CHI3 [P63], at 3 GPa
functional: rVV10
average electron effective mass: 0.57 m_e

Hg3S2Te [Cc], P1 order
functional: PET-OMat-S (machine-learned potential)
G_H: 14.16 GPa
Young's modulus (Voigt–Reuss–Hill average): 38.21 GPa
maximum zone-centre phonon frequency ω_max of the modelled cell: 242.8 cm^-1
ΔE vs. Imm2 order: -2.181 meV per atom
Poisson's ratio (Voigt–Reuss–Hill average): 0.350
isotropic aggregate V_P: 2.894 km s⁻¹

ScYCs2O4 [P-3m1, trigonal]
functional: SevenNet-l3i5 (machine-learned potential)
remark: without LO-TO splitting
highest phonon wavenumber at q = 0 (without LO–TO splitting): 492 cm^-1

V2NaScO7 [C2, monoclinic]
functional: r²SCAN-L
enthalpy of formation: -2.8 eV/atom

diiron trisulfide [C2/m, monoclinic]
functional: HSE06
remark: doubtful: the cell isn't fully relaxed
calculated bandgap: 0.0 eV

Ag9Cu [P4/m]
functional: r2SCAN
lattice parameter a: 6.439 Å
c: 4.042 Å
ρ: 10.25 g/cm3
average distance from each atom to its closest neighbor: 2.833 Å
shortest Ag–X distance (X in the first shell): 2.818 Å
d_max from Ag to its first coordination shell: 2.931 Å

In3Pd2 [P-3m1, trigonal], -1% (10-10) biaxial strain
functional: r2SCAN
electronic density of states near the Fermi level (within about 0.2 eV): 0.270 states/eV per atom
average in-plane stress (σ_xx + σ_yy)/2 (tensile > 0): -1.843 GPa

Pd6FeHf [P4/mmm, tetragonal], -0.8% (001) biaxial strain
functional: PBEsol+DMFT
maximum long-time d-shell magnetic moment in the paramagnetic phase: 3.008 μ_B
maximum instantaneous local moment of a d shell: 3.109 μ_B